Calculated properties

Al2Pt (space group Fm-3m, cubic), randomly distributed Al vacancies, 5.8 per 100 lattice sites, or 9% of the Al sites | PBEsol (remark: the lattice partly rebuilt itself on relaxing; a cell changed shape, which a film might not allow) | shortest Pt–Pt distance 2.71 Å | d_min(Pt–Al) 2.42 Å | shortest Al–Al distance 2.60 Å
H diffusing outward at the Mo(111) surface, the most weakly bound atom of an adsorbed layer of 9.7 H atoms/nm² (5 per cell), with the others left on the surface, from its most stable site up to 2.15 Å deep to that on the surface | rev-vdW-DF2 (remark: not checked against measurements) | overall ΔE‡ (no ZPE correction) 0.26 eV | zero-point energy correction to the barrier -0.05 eV | preexponential factor A at 300 °C 1.1e+13 s⁻¹
surface formed when 13.5 Br atoms per nm² are added to clean Si(100) with p(2×2) dimer buckling, recoil ejection of SiBr3 from the surface, kick along the outward normal to the group SiBr3 as a whole, which has 1 Si-Si bond to the surface and whose Si lies 2.04 Å below the highest atom, 1.18 nm² cell at 0 K | r2SCAN | length of its Si-Si bond to the surface (before the kick) 2.40 Å | mean d_Si-Br within the group before the kick 2.21 Å | Σq_Bader of the group before the kick -0.02 e
4H-SiC (space group P63mc, hexagonal), Ca_Si, 4H polytype, charge +1, spin 3/2, on the quasi-cubic site of Si, about Cs symmetry, nucleus: Si with 4 C at 1.86 to 1.89 Å, 1.86 Å from the atom with the most spin, mean of 6 alike | r2SCAN on HSE06 geometries (remark: a state with opposed spins is lower; the ground state is unsure) | integrated spin magnetization in the atom's Voronoi volume -0.001 electrons
NiSi2 (space group Fm-3m, cubic), vanadium substitutional on Si | RPBE on r2SCAN geometries (remark: not checked against measurements) | solution energy of V relative to bulk V and bulk Si 0.31 eV
V_Ga near the interface of pseudomorphic Al0.5Ga0.5N on GaN(0001), 1.0 Å into the GaN from interface 1, the Ga face, (0001), of GaN against Al0.5Ga0.5N, at a site bonded to 4 N, Fermi level at the VBM of GaN, against α-Ga | r2SCAN (remark: one site in one model; the defect moves or rebonds away from this site; not checked against measurements) | formation energy of the defect with charge q = +2 7.56 eV
bare GaAs(110) slab, etch step (*As)2(*AsF)GaF → the surface without it + GaF(g) (GaF leaving; once the site has reacted with 1 F2), 1.35 nm² cell | rev-vdW-DF2//r2SCAN+rVV10 (remark: not checked against measurements; a spin crossing wasn't calculated; a structure isn't fully relaxed; it's only for a move to another site; the saddle may be that of another motion) | activation energy E_a 2.12 eV | E(TS) − E(adsorbed products) 1.03 eV
Si3H8* → SiH3SiH2SiH2* + H* over RuSi(110) in the CsCl structure type, Ru/Si-terminated, carrying 3.1 PF3/nm², 0.97 nm² cell | RPBE//rev-vdW-DF2 | transition-state energy relative to the gas-phase reactant 0.04 eV | ΔE_TS relative to the clean surface (gas-phase reference for both) 1.62 eV
bixbyite In2O3 (space group Ia-3, cubic), Si_In–Ti_In complex, charge +2, C1 symmetry, local vibrational mode: the 4th highest of 5 found about its light atoms, mostly of atoms other than the defect's Si | r2SCAN (remark: its lab check passed, but had no case like this) | change in harmonic wavenumber when the defect's silicon-28 atom is replaced by silicon-30 -2.2 cm^-1
α-Al2O3 (space group R-3c), Mo on Al's site, net spin 0 μB at charge +3 and 1 μB at charge +2 | HSE06 (remark: such values missed their lab check) | Franck–Condon relaxation energy in charge state +3 after a vertical transition from charge state +2 1.18 eV | Huang–Rhys factor in charge state +3, starting from the geometry of charge state +2 15 | energy of the effective phonon mode at charge +3, 1D configuration coordinate for the +3/+2 transition 68 meV | Franck–Condon relaxation energy in charge state +2 after a vertical transition from charge state +3 1.22 eV | Huang–Rhys factor in charge state +2, starting from the geometry of charge state +3 16 | energy of the effective phonon mode at charge +2, 1D configuration coordinate for the +3/+2 transition 68 meV
the product complex of the gas-phase oxygen transfer IrCl(CO)2 + N2O → IrOCl(CO)2 + N2, singlet | ωB97X-D3(BJ) | ΔS with respect to the free reactants at 298 K and 1 bar -94.9 J/(mol K) | C···O separation in the shorter of the additional bonds joining the reactants 3.32 Å | Mayer bond order of the shorter additional C-O bond between the two reactants 0.16 | r(C-O) for the longer additional inter-reactant bond 3.33 Å | bond order (Mayer) of the longer extra carbon–oxygen bond joining the two reactants 0.17 | Hirshfeld charge of the first reactant fragment 0.28 e
Pt_5 on ML 1T-PtSe2, lowest form found, unreacted with the surface | PBEsol (remark: the same calculation in r2SCAN+rVV10 missed its lab check; rests on an intact structure that is metastable against reacting with the surface; the program warned about an electronic state) | E_b/n relative to isolated gas-phase atoms (positive = bound) 4.55 eV
rearranged form of fluorinated wurtzite ZnO(10-10), with F, recoil ejection of ZnF from the surface, kick along the outward normal to the group ZnF as a whole with ligands that it shared with its neighbours, which has 3 Zn-F, 1 Zn-O and 1 F-Zn bonds to the surface and whose Zn lies 1.34 Å below the highest atom, 1.34 nm² cell at 0 K | r2SCAN | average net atomic charge (Bader) per F atom bonded to it before the recoil is applied -0.77 e | average net atomic charge (Bader) per O atom bonded to it before the recoil is applied -1.24 e | average net atomic charge (Bader) per Zn atom bonded to it before the recoil is applied 1.41 e
near-interface N vacancy in SiO2/GaN(1-100), 0.5 Å into the GaN from interface 1, at a site bonded to 3 Ga + 1 Si | HSE06 (remark: one site in one model; includes a wider rearrangement of the stack; the carrier is trapped on other atoms nearby; this method missed its lab check; includes rebonding) | vertical charge transition level above the GaN VBM (charge 0 → +1) 1.76 eV | relaxation energy after the vertical transition from charge 0 to +1 1.17 eV | mass-weighted structural difference between the equilibrium geometries in charge states +1 and 0 4.4 amu^½ Å
single-layer TaOBr2 with the NbOI2-type structure, in a form with no polar shift, on its own relaxed lattice | PBEsol (remark: not checked against measurements; it has no polar well) | ΔE relative to the polar phase 0.0 meV per 8-atom cell
amorphous InGaZnO4 with 6.9 OH per nm², band of the Ga-O stretch of OH bonded to Ga (one mode per cell) at the reacting site before the step O-H* + Si2Cl6 → O-Si(SiCl3)Cl2* + HCl (SiCl3 = trichlorosilyl), 1.2 nm² cell | rev-vdW-DF2 (remark: not checked against measurements; one small patch, and a learned potential made the glass) | absolute IR intensity A per cell (E-field perpendicular to the surface) 21 km/mol
Si0.75Ge0.25(110)/SiO2 heterostructure with the Si0.75Ge0.25 epitaxially strained to Si, Si atom (bonded to 3 O at 1.62 to 1.63 Å and 1 Si at 2.55 Å; 1.3 Å from the defect's centre; 5.3 Å into the amorphous SiO2 from the other interface) at an O vacancy (charge 0; 5.5 Å into the amorphous SiO2 from the interface) in a stack | HSE06 ΔSCF (remark: atoms' shifts narrowly missed their lab check; one small model of the interface; the frozen core made Si's shifts 12% too large in test molecules; includes this model's interface dipole) | Si 2p XPS chemical shift relative to the average binding energy inside defect-free Si0.75Ge0.25 3.51 eV
alpha-GaN, Ir_Ga, charge -1, spin 3/2, about C3v symmetry, nucleus: Ir with 4 N at 2.11 to 2.14 Å, part of the defect and with the most spin | DD-PBE0 on HSE06 geometries | integrated spin magnetization in the atom's Voronoi volume 1.967 electrons
reaction Ru(C6H6)(chd)* → Ru(cyclo[CCHCHCHCHCH])(chd)* + H* on Ru(0001) precovered with 7.5 CO per nm², 1.59 nm² cell, chd: 1,3-cyclohexadiene | harmonic transition-state theory on optB88-vdW//rev-vdW-DF2 (remark: the same calculation in rev-vdW-DF2 missed its lab check on clean surfaces' barriers; an adsorbate's ring lies on the surface, and has nearly left its metal) | log₁₀(k_−1/s⁻¹), reverse step, per site with θ = 1 for each reacting adsorbate, T = 300 °C -6.9
SiCl4 on Si-terminated tetragonal WSi2(112) with 4.8 preadsorbed Cl atoms per nm², 1.24 nm² cell | rev-vdW-DF2 | total net Bader charge summed over the adsorbate atoms 0.00 e | ΔWF on adsorption 0.00 eV | upper end of the adsorbate's harmonic vibrational spectrum 593 cm^-1
the reaction Ta(CH3)3Cl2* → Ta(CH3)3Cl* + Cl* on Al-terminated Al3Ta(110) precovered with 17.9 Ta per nm², 1.4 nm² cell | optB88-vdW//rev-vdW-DF2 (remark: the same calculation in rev-vdW-DF2 missed its lab check on clean surfaces' barriers; it binds differently on the clean surface) | ΔE_TS relative to the clean surface (gas-phase reference for both) -4.71 eV
clean amorphous HfO2 after replacing O with 2 F at 10.0 nm⁻², recoil ejection of HfF from the surface, kick along the outward normal to the group HfF as a whole with ligands that it shared with its neighbours, which has 3 Hf-O, 2 Hf-F and 1 F-Hf bonds to the surface and whose Hf lies 3.39 Å below the highest atom, 1.19 nm² cell at 0 K | HSE06 on r2SCAN geometries (remark: not checked against measurements; a learned potential made the glass) | frozen-geometry removal energy E_rem of neutral HfF 20.40 eV
gas-phase dissociative electron attachment e⁻ + 4-MeOC6H4NH2 → C6H6N⁻ (SMILES Nc1cc[c]cc1) + OCH3, parent molecule: 4-methoxyaniline | CCSD(T)//ωB97X-D3(BJ) (remark: not checked against measurements) | thermochemical onset at 0 K 3.26 eV
clean (110) surface of GaP, etch step CF4(g) → CF3 (near the surface, with no covalent bond to it) + F (on 1 Ga) (CF4 breaking its C-F bond), 1.25 nm² cell | HSE06-D3(BJ)//r2SCAN+rVV10 (remark: not checked against measurements; a spin crossing wasn't calculated; its electronic state is in doubt) | reverse barrier 0.38 eV